At the GGA-PBE level, DyMg<sub>8</sub> (#164) shows a shear modulus of 10 GPa and a Young's modulus of 28 GPa.